DFT results

crystal; case; theory; remark; result
N on C's site with added H near the interface of nitrided SiO2 on the polar faces of 4H-SiC; 6.4 Å into 4H-SiC from interface 1, Si face (0001) of 4H-SiC against nitrided SiO2; r2SCAN; "one site in one model; the passivant doesn't stay bonded at the defect; not checked against measurements"; energy gain on capture of a free H atom (positive if bound) without change of the charge state +1 -0.52 eV
near-interface C_O plus H in an a-SiO2/a-InGaZnO4 stack; 2.5 Å deep in a-InGaZnO4, measured from interface 2; r2SCAN; "one site in one model; includes a wider rearrangement of the stack; an unsure charge correction; the passivant doesn't stay bonded at the defect; its depth differs with its charge; not checked against measurements"; "energy gain on capture of a free H atom (positive if bound) without change of the charge state +5 4.20 eV; energy released on binding a free H atom, with the Fermi level at the conduction-band minimum of amorphous InGaZnO4 2.69 eV"
P on Si's site with added H near the interface of Si4O5N2 on Si(001); 3.5 Å into the Si from interface 1; r2SCAN; "one site in one model; not checked against measurements"; energy gain on capture of a free H atom (positive if bound) without change of the charge state +1 1.10 eV
an O vacancy with added H near the interface of amorphous ZrO2 on amorphous SiO2; 1.2 Å into the amorphous ZrO2 from interface 1; r2SCAN; "one site in one model; the defect moves or rebonds away from this site; a lower structure may be missing; the passivant doesn't stay bonded at the defect; includes a wider rearrangement of the stack; not checked against measurements"; energy gain on capture of a free H atom (positive if bound) without change of the charge state +2 0.95 eV
near-interface N_O plus H in an a-Al2O3/a-In3GaZn2O8 stack; 2.4 Å deep in a-In3GaZn2O8, measured from interface 1; HSE06; "one site in one model; includes a wider rearrangement of the stack; the passivant doesn't stay bonded at the defect; not checked against measurements"; energy gain on capture of a free H atom (positive if bound) without change of the charge state +1 3.73 eV
Ga vacancy containing extra H near the interface of amorphous HfO2 on amorphous InGaZnO4; 1.0 Å deep in a-InGaZnO4, measured from interface 1; HSE06; "one site in one model; includes a wider rearrangement of the stack; the defect moves or rebonds away from this site; not checked against measurements"; energy released on binding a free H atom, with the Fermi level at the conduction-band minimum of amorphous InGaZnO4 4.06 eV
Si(110) with a SiO2 interlayer beneath HfO2; Si dangling bond (backed by three Si, a centre of the Pb family) with added H near the interface, 0.9 Å inside the Si from interface 1, where its top (110) surface meets SiO2; HSE06; "one site in one model; a lower structure may be missing; this method missed its lab check"; "energy gain on capture of a free H atom (positive if bound) without change of the charge state 0 3.00 eV; E_bind (isolated H atom reference, EF = E_VBM(Si), > 0 if bound) 2.68 eV; hydrogen binding energy referenced to the free atom for a Fermi level in the middle of the silicon band gap (positive when bound) 3.00 eV; energy gained on binding a free hydrogen atom when the Fermi level lies at the conduction band minimum of silicon 3.00 eV"
C on Si's site with added H near the interface of SiO2 on Si0.75Ge0.25(001) strained to Si; at a depth of 3.5 Å in the Si0.75Ge0.25 from interface 1; HSE06; "one site in one model; not checked against measurements"; "energy gain on capture of a free H atom (positive if bound) without change of the charge state 0 2.01 eV; H binding energy Eb (free-atom reference, EF at the Si0.75Ge0.25 VBM, positive = bound) 2.01 eV; E_bind(H) (isolated-atom reference, exothermic positive, EF at midgap of Si0.75Ge0.25) 2.01 eV; binding energy relative to an isolated H atom with the Fermi level at the conduction band minimum of Si0.75Ge0.25 (positive = bound) 2.29 eV"
O vacancy with added H near the interface of amorphous Al2O3 on β-Ga2O3(-201); 1.4 Å deep in a-Al2O3, measured from interface 1; r2SCAN; "one site in one model; a lower structure may be missing; the passivant doesn't stay bonded at the defect; its depth differs with its charge; not checked against measurements"; "binding energy (positive if bound) relative to a free H atom (Fermi level at the VBM of β-Ga2O3) 5.24 eV; binding energy (positive if bound) relative to a free H atom (Fermi level at mid-gap of β-Ga2O3) 3.73 eV"
near-interface N_O plus H in an a-Al2O3/a-InGaZnO4 stack; 0.2 Å deep in a-InGaZnO4, measured from interface 1; HISS; "one site in one model; includes a wider rearrangement of the stack; not checked against measurements"; energy gain on capture of a free H atom (positive if bound) without change of the charge state +2 2.89 eV
near-interface P_Si–H complex in HfO2/SiO2/Si0.75Ge0.25(001) with Si0.75Ge0.25 strained to Si; 7.3 Å into the Si0.75Ge0.25 from interface 1, its upper (001) face against SiO2; HSE06; "one site in one model; the passivant doesn't stay bonded at the defect; not checked against measurements"; H binding energy Eb (free-atom reference, EF at the Si0.75Ge0.25 VBM, positive = bound) 0.87 eV
a Ga dangling bond (backed by three N) with added H near the interface of SiO2 on GaN(1-100); 0.7 Å into the GaN from interface 2; r2SCAN; "one site in one model; a lower structure may be missing; not checked against measurements"; "E_bind(H) (isolated-atom reference, exothermic positive, EF at midgap of GaN) 2.27 eV; binding energy relative to an isolated H atom with the Fermi level at the conduction band minimum of GaN (positive = bound) 3.32 eV"
C on Si's site with added H near the interface of SiO2 on Si(001) (model 3); 3.6 Å into the Si from interface 1; HISS; "one site in one model; not checked against measurements"; "energy gain on capture of a free H atom (positive if bound) without change of the charge state 0 2.32 eV; E_bind (isolated H atom reference, EF = E_VBM(Si), > 0 if bound) 2.38 eV; hydrogen binding energy referenced to the free atom for a Fermi level in the middle of the silicon band gap (positive when bound) 2.32 eV; energy gained on binding a free hydrogen atom when the Fermi level lies at the conduction band minimum of silicon 2.55 eV"
B on Si's site with added H near the interface of pseudomorphic Si0.75Ge0.25 on Si(001); 7.6 Å into the Si0.75Ge0.25 from interface 1; HISS; "one site in one model; not checked against measurements"; "H binding energy Eb (free-atom reference, EF at the Si0.75Ge0.25 VBM, positive = bound) 2.29 eV; E_bind(H) (isolated-atom reference, exothermic positive, EF at midgap of Si0.75Ge0.25) 1.70 eV; binding energy relative to an isolated H atom with the Fermi level at the conduction band minimum of Si0.75Ge0.25 (positive = bound) 1.12 eV"
Ge dangling bond with O_3 back-bonding and an added H, near the GeO2-on-Ge(110) interface; 2.0 Å deep in a-GeO2, measured from interface 2; r2SCAN; "one site in one model; a lower structure may be missing; not checked against measurements"; "energy gain on capture of a free H atom (positive if bound) without change of the charge state 0 3.40 eV; E_bind (isolated H atom reference, EF = E_VBM(Ge), > 0 if bound) 3.40 eV; hydrogen binding energy referenced to the free atom for a Fermi level in the middle of the germanium band gap (positive when bound) 3.40 eV; energy gained on binding a free hydrogen atom when the Fermi level lies at the conduction band minimum of germanium 3.40 eV"
missing O atom with H added, near the boundary of amorphous La2O3 on amorphous SiO2; 0.5 Å deep in a-La2O3, measured from interface 1; r2SCAN; "one site in one model; the defect moves or rebonds away from this site; a lower state of another sort isn't counted; a lower structure may be missing; the passivant doesn't stay bonded at the defect; a nearby site is lower; includes a wider rearrangement of the stack; an unsure charge correction; not checked against measurements"; hydrogen binding energy (positive when bound, relative to the free atom) for EF at the top of the valence band of amorphous La2O3 4.90 eV
V_O + H near the interface of m-HfO2(001) on amorphous SiO2; 0.6 Å deep in a-SiO2, measured from interface 1; HISS; "one site in one model; the passivant doesn't stay bonded at the defect; a nearby site is lower; a lower state of another sort isn't counted; includes a wider rearrangement of the stack; not checked against measurements"; "binding energy (positive if bound) relative to a free H atom (Fermi level at the VBM of monoclinic HfO2) 5.20 eV; binding energy (positive if bound) relative to a free H atom (Fermi level at mid-gap of monoclinic HfO2) 1.94 eV"
near-interface C_O plus H in an a-HfO2/a-In2O3 stack; 2.3 Å deep in a-In2O3, measured from interface 1; HSE06; "one site in one model; includes a wider rearrangement of the stack; not checked against measurements"; energy gain on capture of a free H atom (positive if bound) without change of the charge state +4 1.72 eV
V_O + H near the interface of amorphous HfO2 on single-layer MoS2; 1.1 Å deep in a-HfO2, measured from interface 1; r2SCAN+rVV10; "one site in one model; the defect moves or rebonds away from this site; a lower structure may be missing; the passivant doesn't stay bonded at the defect; includes a wider rearrangement of the stack; not checked against measurements"; "energy gain on capture of a free H atom (positive if bound) without change of the charge state +2 -1.13 eV; energy released on binding a free H atom, Fermi level at the valence band maximum of monolayer MoS2 4.26 eV; ΔEb (positive if bound) vs. a free H atom, EF = (E_VBM + E_CBM)/2 of monolayer MoS2 3.39 eV; atomic H binding energy (positive if bound), EF at the CBM of single-layer MoS2 2.53 eV"
Si on Ga's site with added H near the interface of Al2O3 on GaN(0001); 0.9 Å into the GaN from interface 1, the Ga face, (0001), of GaN against Al2O3; HISS; "one site in one model; the passivant doesn't stay bonded at the defect; not checked against measurements"; "energy gain on capture of a free H atom (positive if bound) without change of the charge state +1 -0.38 eV; H binding energy Eb (free-atom reference, EF at the GaN VBM, positive = bound) 4.40 eV; E_bind(H) (isolated-atom reference, exothermic positive, EF at midgap of GaN) 2.37 eV"
V_O+H near the interface of the Hf0.5Zr0.5O2/SiO2/Si(001) stack; 0.1 Å into the amorphous SiO2 from interface 2, the first interface of SiO2 with Hf0.5Zr0.5O2; r2SCAN; "one site in one model; the passivant doesn't stay bonded at the defect; its depth differs with its charge; not checked against measurements"; energy gain on capture of a free H atom (positive if bound) without change of the charge state +2 1.08 eV
near-interface N_O plus H in an a-HfO2/a-InGa3Zn2O8 stack; 0.6 Å deep in a-InGa3Zn2O8, measured from interface 1; HSE06; "one site in one model; includes a wider rearrangement of the stack; an unsure charge correction; the passivant doesn't stay bonded at the defect; not checked against measurements"; "energy gain on capture of a free H atom (positive if bound) without change of the charge state +5 3.55 eV; hydrogen binding energy (positive when bound, relative to the free atom) for EF at the top of the valence band of amorphous InGa3Zn2O8 5.48 eV; detachment energy of hydrogen as a free atom when the Fermi level lies at midgap of amorphous InGa3Zn2O8 4.05 eV"
near-interface C_O plus H in an a-HfO2/a-InGaZn4O7 stack; 0.2 Å deep in a-HfO2, measured from interface 1; HISS; "one site in one model; includes a wider rearrangement of the stack; an unsure charge correction; its depth differs with its charge; the passivant doesn't stay bonded at the defect; not checked against measurements"; "energy gain on capture of a free H atom (positive if bound) without change of the charge state +5 3.68 eV; hydrogen binding energy (positive when bound, relative to the free atom) for EF at the top of the valence band of amorphous InGaZn4O7 5.20 eV; detachment energy of hydrogen as a free atom when the Fermi level lies at midgap of amorphous InGaZn4O7 3.50 eV"
N dangling bond (backed by two Si) with added H near the interface of Si3N4 on the polar faces of GaN; a-Si3N4/GaN(0001) Ga-face, interface 1, 2.7 Å into the a-Si3N4; HSE06; "one site in one model; the carrier is trapped on other atoms nearby; a lower structure may be missing; a form with H as a separate proton is probably lower; not checked against measurements"; energy gain on capture of a free H atom (positive if bound) without change of the charge state 0 4.91 eV
missing O atom with H added, near the boundary of amorphous ZrO2 on amorphous Al2O3; 0.1 Å deep in a-Al2O3, measured from interface 1; r2SCAN; "one site in one model; the defect moves or rebonds away from this site; includes a wider rearrangement of the stack; not checked against measurements"; energy gain on capture of a free H atom (positive if bound) without change of the charge state +1 2.30 eV
O vacancy with added H near the interface of orthorhombic Hf0.5Zr0.5O2(100) on amorphous SiO2; d = 0.3 Å from interface 2, in the o-Hf0.5Zr0.5O2 region; HSE06; "one site in one model; the passivant doesn't stay bonded at the defect; includes a wider rearrangement of the stack; its depth differs with its charge; not checked against measurements"; binding energy (positive if bound) relative to a free H atom (Fermi level at the CBM of orthorhombic Hf0.5Zr0.5O2) 0.64 eV
N on O's site with added H near the interface of amorphous Al2O3 on amorphous InGa3Zn2O8; 6.3 Å into the amorphous InGa3Zn2O8 from interface 1; r2SCAN; "one site in one model; not checked against measurements"; "energy gain on capture of a free H atom (positive if bound) without change of the charge state +1 3.97 eV; energy gain on capture of a free H atom (positive if bound) without change of the charge state 0 4.19 eV"
interfacial N dangling bond backed by two Si and one Al, with H added, in Si3N4 on the polar faces of Al0.25Ga0.75N; 1.1 Å into amorphous Si3N4 from interface 1 (metal-polar Al0.25Ga0.75N(0001)/Si3N4); HISS; "one site in one model; the carrier is trapped on other atoms nearby; a lower structure may be missing; not checked against measurements"; "energy gain on capture of a free H atom (positive if bound) without change of the charge state 0 4.57 eV; H binding energy Eb (free-atom reference, EF at the Al0.25Ga0.75N VBM, positive = bound) 4.57 eV"
near-interface W_Zn plus H in an a-Al2O3/a-InGaZn4O7 stack; 0.0 Å deep in a-Al2O3, measured from interface 1; r2SCAN; "one site in one model; includes a wider rearrangement of the stack; not checked against measurements"; energy gain on capture of a free H atom (positive if bound) without change of the charge state +2 2.76 eV
an O vacancy with added H near the interface of amorphous HfO2 on monolayer WS2; 1.1 Å into the amorphous HfO2 from interface 1; r2SCAN+rVV10; "one site in one model; the defect moves or rebonds away from this site; a lower structure may be missing; not checked against measurements"; atomic H binding energy (positive if bound), EF at the CBM of single-layer WS2 2.41 eV
missing O atom with H added, near the boundary of amorphous HfO2 on amorphous Al2O3; 0.9 Å deep in a-Al2O3, measured from interface 1; r2SCAN; "one site in one model; a lower structure may be missing; not checked against measurements"; detachment energy of hydrogen as a free atom when the Fermi level lies at midgap of amorphous HfO2 3.10 eV